Simulation summary

r2SCAN gives TaN [P-62m] (at 6 GPa) a density of states within about 0.2 eV of the Fermi energy of 0.083 states/eV per atom, a direction-averaged ω$_p$ of 3.284 eV, an intraband plasma frequency ω$_p$ (E ∥ ab) of 3.299 eV, a Drude ħω_p (c-axis component) of 3.253 eV, a directionally averaged resistivity–mean free path product of 35.88 10⁻¹⁶ Ω m² and a resistivity–mean free path product in the basal plane of 34.53 10⁻¹⁶ Ω m².
r2SCAN predicts that RuIrCuAl [P4mm] has a computed energy gap of 0.00 eV.
PBE gives wurtzite boron phosphide (under biaxial strain of +2.4% in the (11$\bar{2}$0) plane) a hole effective mass (harmonic mean over directions) of 0.363 mₑ.
PET-MAD-S 1.6 (machine-learned potential) predicts that trigonal N2 Nb1 Ti1 [P$\bar{3}$m1, no. 164] has a C44 of 163.0 GPa, a Poisson's ratio (Hill) of 0.186, a longitudinal sound speed in the polycrystalline material of 8.493 km s⁻¹, a transverse sound velocity v$_t$ of the polycrystalline aggregate of 5.273 km s⁻¹ and a Debye temperature from elastic constants of 801.0 K.